DFT results

Calculations on the reaction O-H* + Hf(MeCp)2Me(OMe) → O-Hf(MeCp)2(OMe)* + CH4 (Hf(MeCp)2Me(OMe) = methoxo(methyl)bis(methylcyclopentadienyl)hafnium) on SiOCH model surface of methylated a-SiO₂ (2.8 Si-CH₃/nm², 1.4 OH/nm²) (1.45 nm² cell, gas at 10 Pa) with transition-state theory on ωB97M-V//r²SCAN+rVV10 (remark: r2SCAN+rVV10 missed its lab check on sticking probabilities; one patch of a glass that a learned potential made; the slab may have a lower form; with estimated vibrations) yield a log10 of the net rate per site in s⁻¹, ignoring competing reactions (150 °C) of -0.1, a log10 of the net rate per site in s⁻¹, ignoring competing reactions (250 °C) of -0.7, a log10 of the net rate per site in s⁻¹, ignoring competing reactions (350 °C) of -1.0 and a log10 of the net rate per site in s⁻¹, ignoring competing reactions (450 °C) of -1.3.